Calculated properties

| Compound | Symmetry | Case | Theory | Remark | Result |
|---|---|---|---|---|---|
| AsPtSr | I4_1md, tetragonal | (110)-oriented surface, 13.6 Å thick film | DFT-PBEsol | - | density of states within about 0.2 eV of the Fermi energy 0.477 states/eV per atom |
| WMo9Ge6 | C2 | V substituting for Mo (6-fold site), 1 in 18 | WC | - | density of states within about 0.4 eV of the Fermi energy 0.669 states/eV per atom |
| Ag2SbSc | P4/mmm, tetragonal | Nb on the Sc site (Nb(Sc)), 1 in every 8 substituted | r2SCAN+D3(BJ)-ATM+SOC | - | density of states within about 0.4 eV of the Fermi energy 0.325 states/eV per atom |
| Cr3FeMn2O8 | R-3m, rhombohedral | neutral O monovacancy (V(O)) (next to 3 Cr and 1 Mn), 28 atoms/cell | DFT-HSE06 | - | theoretical highest occupied to lowest unoccupied eigenvalue gap 1.419 eV; total magnetization of the cell 8 μ_B; maximum atom-resolved spin moment 4.265 μ_B |
| AlAs3Ga2 | R3, rhombohedral | Ge on the Al site (Ge(Al)) (site 1 of 2), 1 in every 8 substituted | DFT (LDA) | doubtful | total magnetization of the cell 0.000 μ_B; maximum atom-resolved spin moment 0.000 μ_B |
| Pb6S2SeTe3 | C2/m | - | r2SCAN+rVV10 | - | formation energy per atom -0.6 eV per atom |
| MgCo6P4 | P-6m2 | Cl substituting for P (9-fold site), 1 in 12 | DFT-PBEsol | - | density of states within about 0.4 eV of the Fermi energy 0.625 states/eV per atom |
| BaSrGe3 | Cmcm | (001) surface, 6.3 Å film | DFT-r2SCAN | - | work function 3.2 eV |
| RuTaZr | I4mm, tetragonal | (110)-oriented surface, 11.3 Å thick film | DFT-PBEsol | - | work function 4.1 eV |
| Al4Ir5Mo | P4/mmm, tetragonal | - | DFT-r2SCAN | - | formation energy per atom -0.9 eV per atom |
| ordered V3Sn0.5Ge0.5 | Pm-3, cubic | - | DFT (LDA) | - | density of states within about 0.4 eV of the Fermi energy 1.347 states/eV per atom |
| In7Pd2Sc | I4/mmm, tetragonal | (100)-oriented surface, 9.0 Å thick film | DFT-HSE06 | - | work function 4.3 eV |